Calculated properties

MnH12TeO9 (R3), at 3 GPa by DFT (PBEsol) → net spin moment 0.2 μ_B/atom
NaCuCoTeSe (P3m1), on the lattice of NaCuMnTeSe by DFT (r2SCAN) → net spin moment 0.6 μ_B/atom
SrCu₂NiF₈ (P2/m) by HISS (remark: not the ground state) → net spin moment 0.3 μ_B/atom
Ti₂AuAl (I4/mmm), lattice parameters set to Hf₂AuAl values by LAK → net spin moment 0.5 μ_B/atom
MnSTe (P-6m2) by DFT-LDA (remark: not the ground state) → net spin moment 0.8 μ_B/atom
RuCuF₆ (P-31c), lattice parameters set to RuAgF₆ values by r2SCANh → net spin moment 0.4 μ_B/atom
MnZn₁₂ (Im-3) by hybrid DFT (HSE06) → net spin moment 0.3 μ_B/atom
Mn2CoZn (F-43m) by optB88-vdW (remark: not the ground state) → net spin moment 1.8 μ_B/atom
ZrCrSb (Pnma), [010] axis strained by +1.6%, remaining dimensions unchanged by DFT (r2SCAN) → net spin moment 0.0 μ_B/atom
Fe₃Ir₂Ni₅ (P3m1), +1.5% axial strain in the [0001] direction by DFT (PBEsol) → net spin moment 1.0 μ_B/atom
Cr5Ir (P4/mmm), at 4 GPa by DFT (PBEsol) (remark: doubtful) → net spin moment 0.1 μ_B/atom
FeB₂ (P6/mmm) by DFT (PBEsol) → net spin moment 0.2 μ_B/atom
CrPt (P4/mmm), -2% axial strain in the [001] direction by DFT (r2SCAN) → net spin moment 0.0 μ_B/atom
PdNi₅ (P-62m) by LDA (VWN) → net spin moment 0.6 μ_B/atom
V₂PdPtGe₂ (Pmc2₁) by hybrid DFT (HSE06) (remark: not the ground state) → net spin moment 0.7 μ_B/atom
TaFeCo₄ (F-43m), lattice parameters set to HfFeCo₄ values by DFT (PBEsol) → net spin moment 1.1 μ_B/atom
Mo₄Rh₃Ni₃ (P3m1) by DFT (PBEsol) → net spin moment 0.1 μ_B/atom
MnV5Cr2 (I4/mmm), on the lattice of TiV5Cr2 by r2SCAN+rVV10 (remark: doubtful) → net spin moment 0.1 μ_B/atom
VPtSe4 (C2/m), on the lattice of MnPtSe4 by hybrid DFT (HSE06) → net spin moment 0.2 μ_B/atom
FeCuBi₂O₆ (R3) by DFT (PBEsol) (remark: not the ground state) → net spin moment 0.3 μ_B/atom
Fe2Co7Pt3 (Cm), on the lattice of Fe2Co7Ni3 by BEEF-vdW → net spin moment 1.4 μ_B/atom
SrBiFeNbO₆ (R3), -2.25% equibiaxial strain in (0001) by PBEsol+U → net spin moment 0.4 μ_B/atom
GaPdMn2N (P4/mmm), on the lattice of FePdMn2N by hybrid DFT (HSE06) → net spin moment 1.4 μ_B/atom
LaCrO₃ (R-3c), ε_biax = +3% in the (10-10) plane, all other strains zero by DFT (PBEsol) → net spin moment 0.0 μ_B/atom